Q: What does TASK give for cubic CdF₈Sr₃ in Pm-3m?
A: The theoretical band gap Eg is 7.65 eV.

Q: What does HSE06+D3 give for alpha-O₂Pb in Pbcn?
A: The theoretical band gap Eg is 0.45 eV.
In experiments on O2Pb (β, P42/mnm), the optical gap is 1.7 eV.

Q: What does DFT-HSE06 give for hexagonal CdOSSr in P6₃mc?
A: The theoretical band gap Eg is 3.00 eV.

Task: estimate the DFT-HSE06 result for spinel AgIn₅S₈.
Answer: theoretical band gap Eg 0.95 eV
Measurements on AgIn5S8 (Fd-3m) find a band gap of 1.8 eV (Pt-loaded photocatalyst).

Q: What does DFT-r2SCAN give for trigonal AlF₆LiZn in P312?
A: The theoretical band gap Eg is 6.71 eV.

Q: What does DFT-r2SCAN give for orthorhombic IrPtSi₃ in Pnma?
A: The theoretical band gap Eg is 0.00 eV.

Q: What does DFT-PBEsol give for V2CrB6 in P6/mmm?
A: The theoretical band gap Eg is 0.00 eV.

Q: What does r²SCAN+rVV10 give for cubic NiSi₂ in Fm-3m?
A: The theoretical band gap Eg is 0.00 eV.

Task: estimate the DFT-r2SCAN result for hexagonal BPt₂Y in P6₂22.
Answer: theoretical band gap Eg 0.00 eV

Q: What does DFT-r2SCAN give for monoclinic AlCaGaO₄ in P2₁/m?
A: The theoretical band gap Eg is 4.49 eV.

Task: estimate the DFT-HSE06 result for rhombohedral AlInS₃ in R3m.
Answer: theoretical band gap Eg 2.74 eV

Task: estimate the DFT-HSE06 result for InSbO4 in I41md.
Answer: theoretical band gap Eg 1.93 eV

Q: What does DFT-HSE06 give for Ca2H2Te in P-3m1?
A: The theoretical band gap Eg is 2.05 eV.

Q: What does DFT-r2SCAN give for orthorhombic Ba₃CaNd₈O₂₀Pd₄ in Fdd2 (spin polarization neglected) (remark: 4f levels left out)?
A: The theoretical band gap Eg is 2.70 eV.

Task: estimate the DFT-r2SCAN result for hexagonal C₈W₉Zn in P-6m2.
Answer: theoretical band gap Eg 0.00 eV

Q: What does DFT-HSE06 give for orthorhombic As₂BeSi in Pmc2₁?
A: The theoretical band gap Eg is 1.23 eV.